Calculated properties

CuGeMnNaO4 (Pc, monoclinic); spin-polarised G0W0@HSE06; E(lowest unoccupied d) − E_CBM (G₀W₀/HSE06) 3.69 eV